DFT results

Hf4N8ScZr3 (R-3m) by r2SCAN -> occupation n_2p per N atom 4.2, centroid of the occupied N 2p PDOS (EF = 0) -5.50 eV
BiFeIO6 (P-31c) by r2SCAN -> occupation n_5p per I atom 1.7, iodine 5p band centre (filled states only, valence band top at zero) -7.79 eV, occupation n_2p per O atom 4.9, oxygen 2p band centre (filled states only, valence band top at zero) -4.28 eV
MgRh2Si (Fm-3m) by r2SCAN -> occupation n_4d per Rh atom 8.6, centroid of the occupied Rh 4d PDOS (EF = 0) -3.52 eV, occupation n_3p per Si atom 3.0, centroid of the occupied Si 3p PDOS (EF = 0) -5.15 eV
Na2S4ScY (P2/m) by r2SCAN -> occupation n_4d per Y atom 1.8, occupation n_3d per Sc atom 1.5, occupation n_3p per S atom 5.0, sulfur 3p band centre (filled states only, valence band top at zero) -1.73 eV
Ag2GaS4Zn (I-4) by r2SCAN -> occupation n_4d per Ag atom 9.7, centroid of the occupied Ag 4d PDOS (EF = 0) -3.21 eV, occupation n_3d per Zn atom 10, centroid of the occupied Zn 3d PDOS (EF = 0) -6.39 eV, occupation n_4s per Ga atom 1.0, centroid of the occupied Ga 4s PDOS (EF = 0) -8.12 eV
FPSrZn (P4/nmm) by r2SCAN -> occupation n_3d per Zn atom 10, zinc 3d band centre (filled states only, valence band top at zero) -7.19 eV, occupation n_3p per P atom 4.8, phosphorus 3p band centre (filled states only, valence band top at zero) -2.40 eV, occupation n_2p per F atom 5.8, fluorine 2p band centre (filled states only, valence band top at zero) -5.86 eV
IrO7Pb3 (Cmcm) by r2SCAN -> occupation n_2p per O atom 4.8, oxygen 2p band centre (filled states only, valence band top at zero) -3.68 eV
Au4Mg5Zn2 (C2/m) by r2SCAN -> occupation n_5d per Au atom 9.8, centroid of the occupied Au 5d PDOS (EF = 0) -5.25 eV, occupation n_3d per Zn atom 10, centroid of the occupied Zn 3d PDOS (EF = 0) -7.82 eV